Calculated properties

orthorhombic Ga2Se3, point defect v_Se (q = 0) (3-fold site), 45 atoms/cell
functional: PBEsol
calculated E_gap (HOMO-LUMO): 0.056 eV

ScAg3Al2 (#194), point defect C_i (q = 0), 36 atoms/cell
functional: HSE06
density of states N(E) averaged over approximately EF ± 0.4 eV: 0.294 states/eV per atom

Pb2MoO5 (C2/m), H substituting for O (site 3 of 4), 1 in 20
functional: r2SCAN+rVV10
net spin magnetic moment per cell: 1 μ_B

WMoS2Se2, two-dimensional structure
functional: HSE06
calculated maximum bandgap in the neighbourhood of the Fermi energy: 2.201 eV
calculated E_gap (HOMO-LUMO): 2.201 eV